Simulation summary

At the r2SCAN level, Zn₃Ni₂Ti₃ [P4/mmm, #123] shows a bulk modulus K of 127 GPa.
At the r2SCAN level, Ga₂InN₃ [Cmc2₁, #36] shows a bulk modulus K of 176 GPa.
According to r2SCAN, IrNi₇ [Fm3̄m, #225] has a bulk modulus K of 216 GPa.
According to r2SCAN, Al₃OsEr₂ [P6₃/mmc, #194] has a bulk modulus K of 118 GPa.
According to r2SCAN, ScSe₂ [C2/m, #12] has a bulk modulus K of 44 GPa.
At the r2SCAN level, ZrHfC [Imma, #74] shows a bulk modulus K of 142 GPa.
According to r2SCAN, monoclinic CoGe has a bulk modulus K of 169 GPa.
At the r2SCAN level, Al₂Zn₃ [R3̄m, #166] shows a bulk modulus K of 87 GPa.
According to r2SCAN, Cr4Al [I4/m] has a bulk modulus K of 114 GPa.
Experimentally, InP (F-43m) has a bulk modulus of 72.3 GPa (zincblende, 300 K, derived from measured elastic stiffnesses). According to r²SCAN+rVV10, ZB InP has a bulk modulus K of 71 GPa.
At the r2SCAN level, SnZn₂S₄ [I4̄, #82] shows a bulk modulus K of 44 GPa.
According to r2SCAN, Sc₂OSe₂ [C2/m, #12] has a bulk modulus K of 67 GPa.